When a neutral native Sn interstitial in CaY2SnN (#123) (30-atom cell) is calculated with HISS, the electronic DOS in a window of about ±0.4 eV centered on the Fermi energy is 0.259 states/eV per atom.
We ran HSEsol on the (001) surface of MnB (Cmcm) (8.8 Å film) (remark: doubtful: it includes the strain energy of another functional's geometry) and found that its γ_surf is 2.81 J m-2.
We ran HSE06 hybrid DFT on a Cu atom occupying a Mo lattice site in 2H-molybdenum ditelluride (1 in 8) and found that its calculated HOMO-LUMO gap is 0.000 eV.
When AuCu2Sn3 (#164) is calculated with r²SCAN+D3(BJ)-ATM, the electronic DOS in a window of about ±0.4 eV centered on the Fermi energy is 0.302 states/eV per atom.
We ran optPBE-vdW on a neutral Sn vacancy in La4SnSbSe2 (#10) (32-atom cell) and found that its electronic DOS in a window of about ±0.4 eV centered on the Fermi energy is 0.546 states/eV per atom.
We ran r2SCAN meta-GGA on ZnCu2Ag12 (Immm) and found that its ΔH_f is 0.04 eV per atom.
We ran HSE06 hybrid DFT on CsRb2Au3Sb2 (#166) and found that its cell volume per atom is 35.4 Å^3/atom.
When neutral H in an interstitial position in PbSnSTe (#2) (32-atom cell, from the pure elements) is calculated with SOGGA (remark: doubtful: it includes the strain energy of another functional's geometry), the defect formation enthalpy ΔH_f is 0.69 eV.